Within r2SCAN+rVV10, InMoO4 [Cmmm] is found to have a K_0 of 214 GPa.

Within r2SCAN meta-GGA, Dy2Ga2Al [Immm] is found to have an average volume per atom of 22 Å³ per atom.

Experimentally, CrO2 (P42/mnm) has a saturation moment per atom of 0.69 μB (0 K). CrO2 [Pnma] was studied in r2SCANh, where its magnetic moment per atom equals 0.7 Bohr magnetons per atom.

Within RPBE, CaTaN2 [R-3m] (compare: mixture) is found to have a DFT-RPBE band gap energy E_g of 0.00 eV.